bare Cu(111), reaction Ru(tmm)(CO)3 → Ru(tmm)(CO)2* + CO* (Ru(tmm)(CO)3 = tricarbonyl(trimethylenemethane)ruthenium) at a full inhibitor layer of 1-hexene (bound by BuCHCH2 → C6H11* + ½ H2; 2.7 per nm²), less one molecule per cell,, 1.48 nm² cell
functional: r2SCAN+rVV10
remark: an unconfirmed saddle; the inhibitors move aside, over an unknown barrier
r‡(Ru–C) for the reacting atoms: 2.30 Å
r‡(C–Cu) for the reacting atoms: 1.89 Å

clean Pt(111), reaction Ru(tmm)(CO)3 → Ru(tmm)(CO)2* + CO* (Ru(tmm)(CO)3 = tricarbonyl(trimethylenemethane)ruthenium) at a full inhibitor layer of pyridine (bound by pyridine → C5H4N* + ½ H2; 4.2 per nm²), less one molecule per cell,, 1.67 nm² cell
functional: r2SCAN+rVV10
remark: the inhibitors move aside, over an unknown barrier
r‡(Ru–C) for the reacting atoms: 2.46 Å
r‡(Ru–Pt) for the reacting atoms: 2.72 Å
r‡(C–Pt) for the reacting atoms: 3.46 Å